First-principles data

Compound, Space group, System, Functional, Remark, Result
GaAs, F-43m, "interstitial Zn atom at the As-type core of a perfect 60-degree dislocation, Burgers vector 1/2⟨110⟩, line along ⟨110⟩, glide plane (111), core structure: glide set, with a 5/7 ring and a single period, one defect per 16.0 Å of line", r²SCAN, "this method missed its lab check in Si; the core shifts or is rebuilt, so it depends on the defects' spacing", "binding energy to the dislocation (positive if they attract, Fermi level at mid-gap, charge 0 at the core and +2 in the bulk) 2.05 eV; binding energy to the dislocation (positive if they attract, charge +2) 1.69 eV; binding energy to the dislocation (positive if they attract, charge +1) 2.03 eV; binding energy to the dislocation (positive if they attract, charge 0) 2.19 eV"
Si, Fd-3m, "Si-site Nb impurity at the 90-degree Shockley partial dislocation, Burgers vector 1/6⟨112⟩, line along ⟨110⟩, glide plane (111), core structure: glide set, with the single-period reconstruction, one defect per 15.4 Å of line", HSE06 on r2SCAN geometries, the same calculation in r2SCAN missed its lab check, "binding energy to the dislocation (positive if they attract, charge 0) 1.98 eV; binding energy to the dislocation (positive if they attract, charge +1) 1.81 eV; binding energy to the dislocation (positive if they attract, charge -1) 1.94 eV"
InP, F-43m, "Cu on In's site at the In core of the Lomer edge dislocation, Burgers vector 1/2⟨110⟩, line along ⟨110⟩, glide plane (001), core structure: 5/7 ring, one defect per 16.7 Å of line", r²SCAN, "this method missed its lab check in Si; may be much too strong, as the cell's other dislocations add to the shear; the crystal between the cell's cores is strongly sheared", "binding energy to the dislocation (positive if they attract, charge 0) 1.12 eV"
SiC, P63mc, "interstitial B at the C core of the basal 90° Shockley partial, 4H polytype, Burgers vector 1/3⟨1-100⟩, line along ⟨11-20⟩, glide plane (0001), core structure: glide set, with the double-period reconstruction, one defect per 12.3 Å of line", HSE06 on r2SCAN geometries, "the same calculation in r2SCAN missed its lab check in Si; the core shifts or is rebuilt, so it depends on the defects' spacing", "binding energy to the dislocation (positive if they attract, Fermi level at mid-gap, charge -1 at the core and +1 in the bulk) 5.05 eV; binding energy to the dislocation (positive if they attract, charge +1) 4.62 eV; binding energy to the dislocation (positive if they attract, charge -1) 7.13 eV"